Computed values

the reaction Ti(cyclo[CCHCHCHCH])(CH3)2(Cp)* → Ti(CH3)2(Cp)* + cyclo[CCHCHCHCH]* on Si/Ti-terminated Ti5Si3(0001) was studied in r²SCAN+rVV10//rev-vdW-DF2 (remark: this method puts whole depositions too far uphill; run without spin, with rev-vdW-DF2's change with spin added; the program warned about an electronic state; an adsorbate's ring lies on the surface, and has nearly left its metal), where its reaction energy (each species adsorbed separately) equals -1.90 eV.

the reaction CHCHCHCHCH* → CHCHCCHCH* + H* on Co/Si-terminated CoSi2(110) was studied in RPBE//rev-vdW-DF2 (remark: not checked against measurements), where its reaction energy (each species adsorbed separately) equals -0.50 eV.

The reaction Br* + H* → HBr(g) (recombinative desorption) at facing atoms of two dimer rows (Si-Br and Ge-H) on otherwise H-terminated Si(001)-(2×1) (2.36 nm² cell) was studied in rev-vdW-DF2//r²SCAN+rVV10 (remark: not checked against measurements), where its reaction energy (to the separated products) equals 2.94 eV.

The ligand transfer F* + AlCl(CH3)2 → Cl* + AlF(CH3)2, which hands Cl to a top Zr atom (originally bonded to 5 F and 3 O; already with 1 Cl in place of as many F) on ZrO2(-111) (monoclinic, fluorinated surface, 18.0 F/nm²) (1.33 nm² cell) was studied in rev-vdW-DF2//r²SCAN+rVV10 (remark: not checked against measurements; the ligand ends on another atom; the starting surface has a lower form; the surface is metastable, as it has a lower form), where its reaction energy (from the most strongly bound state found to the separated products) equals 1.62 eV.

Within rev-vdW-DF2, the elementary step SiH3CH3* → CH3* + SiH3* over the Si termination of TaSi2(10-12) in the presence of preadsorbed iodine (6.5 atoms/nm²) (1.53 nm² cell) (remark: not checked against measurements; the surface itself rearranges; an adsorbed state may be short-lived; the layer rearranges into a higher form than its reference, and a lower one may exist; the search may have missed a lower arrangement of the layer) is found to have a reaction energy (each species adsorbed separately) of 1.41 eV.

Within rev-vdW-DF2, the reaction Ir(EtCp)* + H* → Ir* + EtCpH* on Ir(100) (EtCpH: 1-ethylcyclopentadiene) (remark: this method puts whole depositions too far uphill) is found to have a reaction energy (each species adsorbed separately) of 0.69 eV.

Within RPBE//rev-vdW-DF2, the elementary step Al(C2H5)F2* + * → AlF2* + C2H5* on Al-terminated NiAl(100) (remark: this method puts whole depositions too far uphill) is found to have a reaction energy (each species adsorbed separately) of 0.09 eV.

Within RPBE//rev-vdW-DF2, NH3* → NH2* + H* on η2-CuAl(001) (Al/Cu-terminated, axis convention b < c < a) (remark: not checked against measurements) is found to have a reaction energy (each species adsorbed separately) of -0.24 eV.